Q: What does OFR2 give for a neutral Ar interstitial in Y2Pd5Si2 (P4/mmm) (36-atom cell)?
A: The density of states within about 0.4 eV of the Fermi level is 0.336 states/eV per atom.

Task: estimate the MS-PBEl result for HfNiAuAl (P-3m1).
Answer: density of states within about 0.4 eV of the Fermi level 0.439 states/eV per atom